We ran r2SCAN on a Zn atom (bonded to 4 O and 1 H; to 5 O without the defect; 2.15 Å from the defect) at an O vacancy holding one H (charge +1; as H on metal; the missing O was bonded to 1 In, 2 Ga and 1 Zn; nearest metals Ga at 1.8 Å, Zn at 2.1 Å, In at 2.3 Å, Ga at 2.3 Å and Ga at 3.4 Å) in amorphous InGaZnO4 (remark: such values missed their lab check; a learned potential made the glass) and found that its quadrupole coupling C_Q of ⁶⁷Zn is 29.1 MHz and its field-gradient asymmetry η is 0.18.